crystal	space group	case	functional	remark	volume [Å³ per atom]
CdPO2F	P21/m	-	r2SCAN+D3(BJ)	-	14.1
rhombohedral WZrCSi	R3m	-	SOGGA11	-	14.9
tetragonal Pd$_{8}$Zr	I4/mmm	at 8 GPa	r2SCAN meta-GGA	-	14.9
rhombohedral Ni$_{2}$Co$_{2}$IrSi$_{10}$	R3m	-	GFN1-xTB (tight binding)	doubtful: it relaxed to a cell whose proportions differ from the given one's by over 8%	15.3
hexagonal CuBaSi	P6$_{3}$/mmc	-	rMS-RPBEl	-	25.5
monoclinic Hf$_{2}$Zr$_{2}$S$_{7}$Se	Cm	at 4 GPa	SG4	-	20.8
tetragonal Ag$_{2}$Y$_{3}$La	P4/mmm	-	r2SCAN meta-GGA	-	27.8
C5H12Se4	I-4	-	rVV10	-	12.3
orthorhombic ordered CdS$_{0.5}$Te$_{0.5}$	Pmc2$_{1}$	-	vdW-DF3-opt2	-	30.1
trigonal LuBaP$_{2}$O$_{8}$	P$\bar{3}$m1	-1% biaxial strain in the (0001) plane	PET-OMAD-S (machine-learned potential)	-	15.3
Cr5Ru3	Cmmm	-	DFT (PBEsol)	-	12.3
monoclinic PdPt$_{2}$TeSe$_{5}$	Cm	-	HSEsol	-	20.6